Calculated properties

Formula & System & Theory & Remark & Integrated IR absorption intensity per cell, polarised along the surface normal [km/mol] \\
\hline
otherwise H-terminated Si(001)-2×1 & band of the symmetric Si-H stretch of SiH3 bonded to Si (one mode per cell) at the reacting site after the step SiH3Cl(g) → SiH3* + Cl* (at the two atoms of one dimer (bare Si and bare Si)), in-plane cell area of 2.4 nm² & rev-vdW-DF2 & not checked against measurements; the product may have lower forms & 14 \\
α-cristobalite SiO2(101) with 4.9 single silanols per nm² & band of the antisymmetric N-C stretch of CH3 bonded to N (3 modes per cell) at the reacting site after the step La-O-H* + Hf(NMe2)4 → La-O-Hf(NMe2)3* + HNMe2 (earlier: LaCp3 binds at O-H and loses Cp as CpH, then H2O replaces the grafted group's Cp with OH, releasing CpH (twice)), 1.6 nm² cell & rev-vdW-DF2 & not checked against measurements; other bonds also changed, which the equation doesn't show; the product may have lower forms & 32 \\
β-Si3N4(0001) with 6.0 NH2 and 6.0 NH per nm² & band of the rock of CH3 bonded to N (mixed with the antisymmetric N-C stretch of CH3 bonded to N; the 2nd highest in wavenumber of 3 such; 2 modes per cell) at the reacting site after the step N-H* + HfCp(NMe2)3 → N-Hf(C5H5)(NMe2)2* + HNMe2, 1.5 nm² cell & rev-vdW-DF2 & not checked against measurements; the product may have lower forms & 3.7 \\
bare Mo(110) & band of the Si-F stretch of F bonded to Si (one mode per cell) at the reacting site before the step F* + SiF3* → SiF4 (earlier: SiF4 dissociates at its bond to F), 1.1 nm² cell & DFT (PBEsol) & not checked against measurements & 85 \\